Calculated properties

formula & space group & method & remark & energy of formation [eV/atom] \\
\hline
HgZn$_2$MgSe$_2$Te$_2$ & Pm, #6 & MACE-MPA-0 (machine-learned potential) & - & -0.6 \\
Sn$_3$PdBa & I4mm, #107 & vdW-DF-cx & doubtful: it includes the strain energy of another functional's geometry & -0.7 \\
CdLiPSe$_4$ & I$\bar{4}$, #82 & DFT (PBEsol) & - & -0.5 \\
SnAg$_2$BeTe$_3$S & P1, #1 & r2SCAN meta-GGA & - & -0.3 \\
Co$_2$ZrMg & Fm$\bar{3}$m, #225 & r2SCAN meta-GGA & - & -0.1 \\
Ir$_2$SrGe$_2$ & I4/mmm, #139 & rVV10 & doubtful: it includes the strain energy of another functional's geometry & -0.6 \\
InTlW$_2$O$_2$Br$_8$ & P$\bar{1}$, #2 & BEEF-vdW & doubtful: it includes the strain energy of another functional's geometry & -1.0 \\
SrCa2Nb3O9 & P-3m1 & r2SCAN meta-GGA & - & -3.1 \\